Calculated properties

Crystal	Space group	Theory	E_form [eV atom⁻¹]
MgHgZn2Se2S2	Cm	hybrid DFT (HSE06)	-0.88
K2AgAuS2	C2/m, monoclinic	PET-OMat-S+D3(BJ) (machine-learned potential)	-0.77